Task: estimate the B2GP-PLYP-D3(BJ)//ωB97X-D3(BJ) result for the unimolecular decomposition of SbH2Br(g) to SbHBr(g) and H(g) (remark: not checked against measurements).
Answer: 0 K bond dissociation energy 2.59 eV